Computed values

r2SCAN+rVV10 gives the etch step (*Ge)(*Si)SiF2 + F(g) → (*Si)SiF3 + *Ge• (F• breaking the Si-Ge back bond, from the Si side; once the site has reacted with 1 F2; Ge in place of one of the site's Si neighbours) on mono-F-terminated Si(100)-(2×1) (one F bonded to each dimer atom) (1.18 nm² slab cell) (remark: the path was followed in a higher electronic state) a ZPE(product) − ZPE(separated reactants) of 0.07 eV.